rhombohedral La2SeF2Cl2 in R-3m, sheet, 1 monolayer / r2SCAN+D3(BJ) / electron affinity 3.93 eV
MnAl in Pm-3m, (110) surface, 18.5 Å film / r2SCAN+rVV10 / work function 4.50 eV
monoclinic CaCdI4 in C2/m, Br at the I position (next to 1 Ca and 2 Cd), on 1 of 24 sublattice sites / r2SCAN+D3(BJ) / lattice constant a 15.89 Å / lattice constant b 4.348 Å / lattice constant c 7.535 Å / mean distance from the doped site to its 3 nearest neighbours 2.885 Å / change in volume per atom -0.581 %
orthorhombic BaMg2Ga6(100) surface in Immm, 6.5 Å thick film / r2SCAN+SOC / density of states within about 0.2 eV of the Fermi level 0.491 states/eV per atom
orthorhombic Sc2IrBiO8 in Cmmm, neutral Bi antisite on the Sc site, calculated in a cell of 24 atoms / DFT-PBEsol (remark: not the ground state) / density of states within about 0.4 eV of the Fermi level 0.287 states/eV per atom / spin polarisation near the Fermi level -10.24 % / net spin moment of the cell 0.374 μB / largest spin moment on one atom 0.621 μB
monoclinic CoCu2Al4 in C2/m / EAM (force field) (remark: doubtful: it relaxed to a cell whose proportions differ from the given one's by over 8%) / bulk modulus 99 GPa
Li2SO4 in Cmcm, N substituting for O (2-fold site), 1 in 24 / DFT-PBEsol / substitution energy 5.01 eV
cubic KBaCoH6 in F-43m / PBEsol+SOC / theoretical widest gap near the Fermi level 1.673 eV / theoretical gap between filled and empty levels 1.673 eV
monoclinic Hf4ZrSTe9 in Cm / r2SCAN+D3(BJ)-ATM / energy of formation -1.08 eV/atom
Sc2O2ClBr, Te substituting for Br in a sheet, 1 in 4 / HSEsol (remark: doubtful) / ionization energy 6.86 eV
cubic Ir2Si(110) surface in Fm-3m, 11.9 Å thick film / DFT-HSE06 / theoretical band gap 0.00 eV
RhIn2S4 in Imma, neutral In vacancy (4-fold site), 28-atom cell, from the pure elements / MS-B86bl (remark: doubtful: it includes the strain energy of another functional's geometry) / defect formation energy 0.03 eV